[DFT-HSE06] LiNa2N9 (C2/m, No. 12): calculated lowest direct bandgap = 5.325 eV
[rSCAN] silicon (P21/m, No. 11), at 8 GPa: calculated lowest direct bandgap = 0.315 eV [experiment: Si (Fd-3m) at ambient pressure: smallest direct gap = 3.4 eV (298 K, at Γ)]
[PBEsol+D3(BJ)] ordered Sr0.5Ca0.5SO4 (R-3, No. 148): calculated lowest direct bandgap = 6.269 eV
[DFT-HSE06] Ba2HFI2 (P-4m2, No. 115): calculated lowest direct bandgap = 4.452 eV
[r²SCAN0] SrMg5Bi4 (P-3m1): calculated lowest direct bandgap = 1.568 eV
[DFT-HSE06] YBi3O4Se2 (Amm2): calculated lowest direct bandgap = 2.583 eV
[DFT-HSE06] ordered Sn0.25Si0.75 (Imm2, No. 44), uniaxial strain ε = +0.8% along [001]: calculated lowest direct bandgap = 0.727 eV, energy relative to the unstrained structure = 0.644 meV per atom, uniaxial stress σ (positive in tension) = 1.110 GPa
[DFT-HSE06] lead(IV) sulfide (Fd-3m, No. 227), cell parameters taken from SnS2: calculated lowest direct bandgap = 0.976 eV
[GW (G0W0 from PBE)] Ba2NF (R-3m, No. 166), at 8 GPa: calculated lowest direct bandgap = 1.498 eV
[DFT-HSE06] ordered Mg0.75Zn0.25O (R-3m, No. 166): calculated lowest direct bandgap = 5.225 eV
[DFT-HSE06] ordered GaMo0.5W0.5O4F (P-4m2, No. 115), +1.6% [100] uniaxial strain, lateral dimensions fixed: calculated lowest direct bandgap = 4.867 eV, energy relative to the unstrained structure = 2.360 meV per atom, uniaxial stress σ (positive in tension) = 3.551 GPa
[DFT-HSE06] cesium peroxide (Cmce, No. 64), uniaxial strain ε = +2.25% along [010]: calculated lowest direct bandgap = 3.247 eV
[RS-DDH] ordered Cs0.5Rb0.5CaSb (P4mm, No. 99): calculated lowest direct bandgap = 2.480 eV
[r²SCAN+D3(BJ)-ATM] Hf2SnS4Se2 (P-3m1): calculated lowest direct bandgap = 1.311 eV
[DFT-HSE06] magnesium oxide (Fm-3m, No. 225), uniaxial strain ε = -1% along [001]: calculated lowest direct bandgap = 6.637 eV [experiment: unstrained MgO (Fm-3m): band gap = 7.7 eV (approximate)]
[WC] 2H-CuYO2, ε_biax = +1.6% in the (10-10) plane: calculated lowest direct bandgap = 2.636 eV